orthorhombic Nb-W compound NbW (space group Cmmm, No. 65), (010) slab, film 9.0 angstroms in thickness by WC (remark: doubtful: it includes the strain energy of another functional's geometry) => surface energy γ 2.87 J/m^2
TaNi3 (space group Pmmn), (100) surface, 6.3 Å film by PBEsol => surface energy γ 2.52 J/m^2
CuPt-ordered In0.5Ga0.5Sb, (11-20) slab, film 4.5 angstroms in thickness by PET-OMat-S+D3(BJ) (machine-learned potential) => surface energy γ 0.50 J/m^2
lautite (AsCuS), (001) slab, film 10.9 angstroms in thickness by r2SCAN (remark: doubtful: it includes the strain energy of another functional's geometry) => surface energy γ 1.04 J/m^2
tetragonal Rb2CaH4 (rubidium calcium hydride) (space group I4/mmm, No. 139), (001) slab, film 14.6 angstroms in thickness by LDA (remark: doubtful: it includes the strain energy of another functional's geometry) => surface energy γ 0.28 J/m^2
tetragonal HfVSi (hafnium vanadium silicide) (space group P4/nmm, No. 129), (100) slab, film 7.2 angstroms in thickness by PBEsol => surface energy γ 2.82 J/m^2
ZnSnO3 (space group C2/m), (100) surface, 18.9 Å film by SevenNet-0 (machine-learned potential) => surface energy γ 0.56 J/m^2
wurtzite ZnO (space group P63mc), (10-10) surface, 11.4 Å film by rigid-ion Morse (force field) => surface energy γ 1.22 J/m^2